DFT-PBEsol gives NbMoGe₄ [#12] a N(E) within ~0.2 eV of E_F of 0.312 states/eV per atom, a G_VRH of 130.6 GPa, an aggregate Young's modulus Y (VRH) of 310.7 GPa, a ν_VRH of 0.190, a longitudinal wave speed c_L in a polycrystal of 6.289 km/s and a transverse acoustic velocity v_T in polycrystalline form of 3.892 km/s.
DFT-PBEsol predicts that the HfNi₆Si₆(101̄1) surface [#191] (thickness t = 7.4 Å) has a N(E) within ~0.2 eV of E_F of 0.666 states/eV per atom.
DFT-PBEsol predicts that the Sr₂MnO₃Cl(100) surface [#129] (thickness t = 3.9 Å) has a N(E) within ~0.2 eV of E_F of 0.235 states/eV per atom and a spin polarisation near the Fermi level of 100 %.
DFT-r2SCAN gives Ni₄Cu₃ [#139] a N(E) within ~0.2 eV of E_F of 0.920 states/eV per atom, a spin polarisation near the Fermi level of -62.81 % and a highest spin moment of any atom of 0.647 μB.
WC gives Hf₂ZrC₂N [#164] a N(E) within ~0.2 eV of E_F of 0.165 states/eV per atom.
DFT-PBEsol gives the LiYCu₂P₂(101̄0) surface [#164] (thickness t = 13.6 Å) a N(E) within ~0.2 eV of E_F of 0.127 states/eV per atom.
mBEEF predicts that CsRbO₂Cl [#8] has a N(E) within ~0.2 eV of E_F of 1.908 states/eV per atom.
SCAN+rVV10 predicts that Mn2IrAl [F-43m] has a N(E) within ~0.2 eV of E_F of 0.245 states/eV per atom, an average electron speed at the Fermi level of 5.993 10⁵ m/s, a spin polarisation near the Fermi level of 60.75 % and a highest spin moment of any atom of 3.914 μB.